Computed values

According to transition-state theory on r2SCAN+rVV10, one Ru adatom on strained Cu(100) (εxx = εyy = +1.5%) (remark: not checked against measurements; the prefactor is assumed, and may be tenfold off) has a rate per path of exchange with a surface atom (25 °C) of 140 s⁻¹, a rate per path of exchange with a surface atom (100 °C) of 18000 s⁻¹, a rate per path of exchange with a surface atom (250 °C) of 4.3e+06 s⁻¹ and a rate per path of exchange with a surface atom (400 °C) of 9.2e+07 s⁻¹.